{"formula": "Ag4BrClI2", "sg": "I4mm, #107", "xc": "PBE+D3(BJ)", "remark": "doubtful: the cell and its end members may not have kept one structure", "energy of mixing from Ag2ClI and Ag2BrI in the P4mm structure [meV/atom]": 3.651}
{"formula": "Bi3SbTe6", "sg": "Cm, #8", "case": "isolated sheet, 2 layers", "xc": "PBE+D3(BJ)", "calculated band gap [eV]": 0.51}
{"formula": "ordered PbS0.5Se0.5(11-20) slab", "sg": "P3m1, #156", "case": "6.3 Å film", "xc": "optB88-vdW", "remark": "doubtful: it includes the strain energy of another functional's geometry", "surface energy [J/m2]": 0.65}
{"formula": "zinc-blende AlAs", "sg": "F-43m", "case": "(110) surface, 6.1 Å film", "xc": "DFT-r2SCAN", "calculated smallest direct gap [eV]": 0.836, "measured": "bulk AlAs (F-43m): smallest direct gap = 3.01 eV (300 K)"}
{"formula": "LiPdGa2(110) slab", "sg": "Fm-3m, #225", "case": "8.8 Å film", "xc": "DFT-PBE", "work function [eV]": 3.67}
{"formula": "ZrTi2SnTe8", "sg": "P2/m, #10", "case": "isolated sheet, 1 layer", "xc": "PBE+D3(BJ)", "mean distance to the nearest neighbour [Å]": 2.802, "height between the outermost atoms [Å]": 3.607, "lattice constant a [Å]": 6.731, "lattice constant b [Å]": 7.752}
{"formula": "Ca2SeTe", "sg": "R3m", "case": "(11-20) surface, 9.5 Å film", "xc": "rev-vdW-DF2", "remark": "doubtful: it includes the strain energy of another functional's geometry", "surface energy [J/m2]": 0.46}
{"formula": "YRu2Si2", "sg": "I4/mmm, #139", "case": "Zr substituting for Y, 1 in 5", "xc": "DFT-r2SCAN", "substitution energy [eV]": 0.75}
{"formula": "Heusler Co2MnSi(110) slab", "sg": "Fm-3m, #225", "case": "3.9 Å film", "xc": "DFT (LDA)", "magnetic moment [μB/atom]": 1.04}
{"formula": "CsKPtCl3Br3(11-20) slab", "sg": "R3m, #160", "case": "11.2 Å film", "xc": "HSEsol", "ionization potential [eV]": 7.49}
{"formula": "ordered Sc0.5Ga0.5N(11-20) slab", "sg": "P3m1, #156", "case": "5.1 Å film", "xc": "DFT-PBE", "ionization potential [eV]": 4.40}
{"formula": "Sr2AlTaO6", "sg": "P4/mcc", "xc": "HSE06@PBE", "calculated band gap [eV]": 4.62}